S at the Σ5 (310)[001] symmetric tilt grain boundary in bcc W, interstitial, 1.26 solute atoms per nm²; PBEsol + Landauer transport (remark: the same calculation in r2SCAN missed its lab check on pure metals' clean boundaries; may not be converged); additional specific resistance due to the solute 0.080 fΩ m²; AR 1.11 fΩ m²; 1 − T̄ (T̄ = mean electron transmission probability) 51.4 %; specific Landauer conductance (per unit area) 0.4628 ×10¹⁵ S/m²
manganese at a coherent Σ3 (111)[1-10] twin boundary in face-centered cubic iridium, substitutional at Ir site, 3.12 solute atoms/nm²; LDA + Landauer transport (remark: the same calculation in r2SCAN missed its lab check on pure metals' clean boundaries; what a magnetic solute adds depends strongly on the functional; may not be converged); additional specific resistance due to the solute 0.127 fΩ m²; AR 0.223 fΩ m²; 1 − T̄ (T̄ = mean electron transmission probability) 30.0 %; specific Landauer conductance (per unit area) 1.345 ×10¹⁵ S/m²
Mo on the Ru site at the Σ3 (111)[1-10] symmetric tilt grain boundary of CsCl-type RuAl, with 3.24 solute atoms per square nanometre; r2SCAN + Landauer transport (remark: this method missed its lab check on pure metals' clean boundaries; may not be converged); additional specific resistance due to the solute 0.77 fΩ m²; AR 2.28 fΩ m²; 1 − T̄ (T̄ = mean electron transmission probability) 75.9 %; specific Landauer conductance (per unit area) 0.3337 ×10¹⁵ S/m²
Si at the Σ13 (510)[001] symmetric tilt grain boundary in fcc Cu, substituting for Cu, 1.02 solute atoms per nm²; LAK + Landauer transport (remark: the same calculation in r2SCAN missed its lab check on pure metals' clean boundaries; may not be converged); additional specific resistance due to the solute 0.055 fΩ m²; AR 0.170 fΩ m²; 1 − T̄ (T̄ = mean electron transmission probability) 16.1 %; specific Landauer conductance (per unit area) 0.9449 ×10¹⁵ S/m²
Ta on the Al site at the Σ3 (111)[1-10] symmetric tilt grain boundary of CsCl-type NiAl, with 7.04 solute atoms per square nanometre; PBEsol + Landauer transport (remark: the same calculation in r2SCAN missed its lab check on pure metals' clean boundaries; may not be converged); additional specific resistance due to the solute 1.73 fΩ m²; AR 2.41 fΩ m²; 1 − T̄ (T̄ = mean electron transmission probability) 72.3 %; specific Landauer conductance (per unit area) 0.2997 ×10¹⁵ S/m²